{"compound": "La3RhSe2", "system": "(001) surface slab, about 9 Å thick (on the ordered crystal's own axes), with S for the outermost Se", "method": "WC", "density of electronic states g(E) within roughly 0.2 eV on either side of the Fermi level [states/eV per atom]": 0.716}
{"compound": "Sc6RuGa2", "space_group": "P-62m", "system": "(10-10) surface, 6.6 Å film", "method": "HSE12", "density of electronic states g(E) within roughly 0.2 eV on either side of the Fermi level [states/eV per atom]": 0.700}
{"compound": "Ti2TaFe", "space_group": "P4/mmm", "system": "(110) facet, 10.5 Å film", "method": "r²SCAN", "density of electronic states g(E) within roughly 0.2 eV on either side of the Fermi level [states/eV per atom]": 0.843}
{"compound": "BaAuZn2Si", "space_group": "I4mm", "system": "(100) facet, 8.8 Å film", "method": "HSE06", "density of electronic states g(E) within roughly 0.2 eV on either side of the Fermi level [states/eV per atom]": 0.386}